DFT results

Compound & Space group & System & Method & Remark & Result \\
\hline
gaseous Ru(CH2CHCHCH2)(CO)3 & - & - & ωB97M-V//PBE0-D3(BJ) & - & ground-state spin multiplicity 1 \\
non-crystalline In–Ga–Zn oxide with [In]:[Ga]:[Zn] = 1:1:4 & - & O atom (bonded to 1 In and 3 Zn at 2.00 to 2.15 Å), pristine structure from quench run 2 & LAK on r²SCAN geometries & such values missed their lab check; a learned potential made the glass; the sign means little, as η is near 1 & ¹⁷O C_Q -2.21 MHz \\
bare W(110) surface & - & reaction [C5H4N]* + Hf(NMe2)4 → NMe2* + [C5H4N]Hf(NMe2)3* (Hf(NMe2)4 = tetrakis(dimethylamido)hafnium) at a full inhibitor layer of pyridine (bound by pyridine → C5H4N* + ½ H2; 4.7 per nm²), lateral cell area: 1.48 nm² & rev-vdW-DF2//r²SCAN+rVV10 & not checked against measurements; from a constrained structure, not a true saddle & ETS relative to the separated reactants 4.06 eV; energy barrier with respect to the adsorbed state 4.63 eV \\
hydroxylated (1̄11) face of monoclinic-phase HfO₂ bearing 2.3 terminal and 2.3 bridging OH groups per square nanometer & - & Hf atom (in C9H21HfO3; bonded to 3 O, and to 2 O of the surface) of the adsorbed product of the step O-H* + Hf(OiPr)4 → O-Hf(OiPr)3* + iPrOH, at a coverage of 0.76/nm² & r²SCAN ΔSCF on r²SCAN+rVV10 geometries & not checked against measurements; the product may have lower forms; less sure for a transition metal in a compound & core-level Hf 4f7/2 binding-energy shift (relative to Hf bonded to 4 O in gaseous Hf(OiPr)4) 0.04 eV; initial-state part of the Hf 4f7/2 shift (relative to Hf bonded to 4 O in gaseous Hf(OiPr)4) 1.10 eV; final-state (screening) part of the Hf 4f7/2 shift (relative to Hf bonded to 4 O in gaseous Hf(OiPr)4) -1.06 eV \\
amorphous InGaZnO4 & - & Ga atom (bonded to 4 O; 3.89 Å from the defect) at interstitial H (charge -1; as H on metal; nearest metals Zn at 1.7 Å, In at 2.1 Å, Zn at 2.9 Å, Ga at 3.0 Å and In at 3.2 Å) & LAK on r²SCAN geometries & such values missed their lab check; a learned potential made the glass; usually not the lowest form at this charge; includes a lasting rearrangement of the glass & ⁷¹Ga quadrupolar coupling constant C_Q 9.3 MHz \\
bare Mo(110) & - & reaction [C6H17N2Si]* + MoO2(acac)2 → acac* + [C6H17N2Si]MoO2(acac)* (MoO2(acac)2 = bis(acetylacetonato)dioxomolybdenum) at a full inhibitor layer of bis(dimethylamino)dimethylsilane (bound by SiMe2(NMe2)2 → SiC6H17N2* + ½ H2; 2.0 per nm²), 1.54 nm² cell & rev-vdW-DF2//r²SCAN+rVV10 & not checked against measurements; from a constrained structure, not a true saddle & ETS relative to the separated reactants 2.97 eV \\
gas-phase dissociation SiMe4 → SiMe3 + CH3 & - & - & PBE0-D3(BJ)//ωB97X-D3(BJ) & not checked against measurements & D_0 3.79 eV \\
clean, distorted cubic TaN(100) surface & - & surface Ta atom (bonded to 5 N, and to N of the adsorbate; 0.6 Å below the adsorbate-free surface's top heavy atom) beside intact adsorbed SiMe3(NMe2), at a coverage of 0.65/nm² & PBEsol ΔSCF on r²SCAN+rVV10 geometries & its lab check passed, but had no case like this; the thin slab distorts; the surface is metastable, as it has a lower form; the slab is probably too thin, so it may be 0.4 eV off; at best metastable, as a reacted form is lower & Ta 4f7/2 chemical shift referenced to the substrate's own Ta 4f7/2 line -0.03 eV \\
elementary step CHCHCH* + * → C₂H₂* + CH* on tetragonal MoSi₂(112) with Si termination & - & - & r²SCAN+rVV10//rev-vdW-DF2 & not checked against measurements; the surface itself rearranges & reaction energy for separately adsorbed reactants and products -0.33 eV \\
bare (0001) surface of β-Si₃N₄ & - & etch step SF4(g) → 3 F (each on 1 Si) + SF (on 1 N), with the surface's Si-N parted (SF4 breaking its S-F bond), periodic slab with a lateral area of 1.50 nm² & HSE06-D3(BJ)//r²SCAN+rVV10 & the surface is metastable, as it has a lower form & calculated thin-slab bandgap (before the etch step, surface states included) 3.77 eV; vacuum-referenced highest occupied eigenvalue of the slab prior to the step -6.76 eV; slab LUMO energy vs. vacuum before the reaction step -2.99 eV; calculated electronic gap of the thin slab model with surface-bound products, counting surface states 1.62 eV \\
(Ga, H) co-doped rutile TiO₂ (1 Ti-site Ga and 1 interstitial H in 16 f.u.) & - & lowest-energy configuration found, relaxed to zero stress, space group P1, parent rutile axes with a ≤ b & DFT (LDA) & not checked against measurements; the rutile cell can't hold a distortion that may lower it & cell parameter a 4.511 Å; unit cell parameter b 4.603 Å; lattice parameter c 2.923 Å; unit-cell volume per formula unit (V/Z) 30.35 Å3; maximum absolute deviation of the lattice angles α, β, γ from 90° 0.4 degrees \\
Al-O bond breaking by aqueous H₂O₂ in the Al(OH)₂(H₂O)-OSi(OH)₃ cluster model of Al silicate without splitting the etchant's O-O bond & - & 3 additional explicit waters, etchant concentration 1 mol/L, via initial coordination of the entering group to the metal & r²SCAN-D4/SMD//B3LYP-D4 & this method missed its lab check; includes the metal's uptake of water; the metal may hold too few waters; forms with a further bridge, which can be much lower, were left out & Gibbs free energy of the third intermediate (bond intact, new non-water ligand on the metal) relative to the separated reactants at 25 °C 16.7 kJ/mol; ΔG(TS4) vs. separated reactants (Al–O cleavage, 25 °C) 37.9 kJ/mol; G_rel of the product complex (25 °C, reference: infinitely separated reactants) 8.4 kJ/mol \\
rearranged form of amorphous SiO2 with F & - & one impact of a neutral 5 eV H atom, incident along the normal, on a line that passes 0.56 Å from F 1.4 Å below the top and 0.92 Å from Si 2.3 Å below the top, slab at 0 K, at the moment of the greatest force on the projectile & PBEsol on r²SCAN geometries & not checked against measurements; one trajectory, not a mean; a learned potential made the glass & system potential energy measured from that of the unperturbed target and the free projectile 3.32 eV \\
wurtzite AlN & P63mc & Fe on Al's site, charge +1, 4 unpaired electrons, no free-carrier scattering, 1e20 defects/cm³ & HSE06 (partly with r²SCAN force constants) + T-matrix and Boltzmann transport & the same calculation in r2SCAN missed its lab check on dopants that give free carriers; leaves out scattering by the defect's spin or reorientation & ⟨τph-def⁻¹⟩ at 2 THz (mass difference only) 0.15 ns⁻¹; ⟨τph-def⁻¹⟩ at 3 THz (mass difference only) 0.90 ns⁻¹; ⟨τph-def⁻¹⟩ at 4 THz (mass difference only) 3.8 ns⁻¹; ⟨τph-def⁻¹⟩ at 6 THz (mass difference only) 56 ns⁻¹; ⟨τph-def⁻¹⟩ at 8 THz (mass difference only) 52 ns⁻¹; ⟨τph-def⁻¹⟩ at 12 THz (mass difference only) 41 ns⁻¹ \\
attack of aqueous HF₂⁻ on the SiGe cluster model Ge(SiH₃)₂(OH)-GeH₃ with cleavage of the Ge–Ge bond & - & explicit solvation by 3 extra waters, 1 molar etchant, direct channel, not via an adduct & ωB97M-V/SMD//B3LYP-D4 & this method missed its lab check & ΔEel(separated reactants → product complex) -47.4 kJ/mol \\
Sr₂TiO₄ in the Ruddlesden-Popper structure & - & (001) film at +3% biaxial strain, space group Aea2, the ideal Ruddlesden-Popper cell's axes a ≤ b, single domain at 0 K and fixed strain & DFT (LDA) & the same calculation in r2SCAN+rVV10 missed its lab check; functionals give different space groups; the cell is polar, so this may be a frozen ferroelectric's response & smallest principal component of the static permittivity tensor 15.9; intermediate principal value of the static permittivity tensor 77.2; largest principal component of the total (electronic + ionic) static dielectric tensor 110 \\